Simulation summary

PBE predicts that Mg<sub>7</sub>Ti (No. 225) has an E<sub>f</sub> of 0.08 eV atom⁻¹.
PET-OMat-S (machine-learned potential) gives ordered In<sub>0.6</sub>Ga<sub>0.4</sub>P (No. 160) a wavenumber of the lowest-lying optical phonon at the Brillouin zone centre (negative if imaginary) of 41.34 cm⁻¹.
PBE0+D3(BJ) predicts that Cu<sub>2</sub>Ti<sub>3</sub>TeP<sub>6</sub>O<sub>24</sub> (No. 146) (biaxially strained by +1.5% in the (0001) plane) has a computed bandgap of 2.97 eV.
PBEsol predicts that lonsdaleite-type Sn has a wavenumber of the lowest-lying optical phonon at the Brillouin zone centre (negative if imaginary) of 29.95 cm⁻¹.
PBE predicts that ordered CdSe<sub>0.5</sub>S<sub>0.5</sub> (No. 186) has a computed bandgap of 0.74 eV.
optB88-vdW predicts that NbSiC<sub>2</sub> (No. 156) (P3m1 ordering, 25% unlike pairs) has a D(E) averaged from about 0.4 eV below to about 0.4 eV above E<sub>F</sub> of 0.347 states/eV per atom.
PBE gives Na<sub>2</sub>HfWO<sub>6</sub> (No. 5) an E<sub>f</sub> of -2.51 eV atom⁻¹.
r2SCAN predicts that TiCrTe<sub>2</sub> (No. 164) has a D(E) averaged from about 0.2 eV below to about 0.2 eV above E<sub>F</sub> of 0.804 states/eV per atom, a ⟨v<sub>F</sub>⟩ of 2.632 10⁵ m/s, a near-E<sub>F</sub> spin polarization of 41.27 % and a largest atomic spin magnetic moment of 3.508 μ_B.